Calculated properties

| Formula | Space group | System | Method | Result |
|---|---|---|---|---|
| cubic CaSiO3 perovskite | Pm-3m | Pb substituting for Ca, 25% Pb | WC | calculated largest spacing between adjacent energy levels near the Fermi level 3.369 eV; calculated energy separation between the highest filled and lowest empty states 3.369 eV |
| ZrTaRu | - | film, in (110) orientation,, about 11 Å thick, with Co for the outermost Ru | LDA | density of states within about 0.2 eV of the Fermi energy 0.954 states/eV per atom; largest atomic spin magnetic moment 0.002 μB |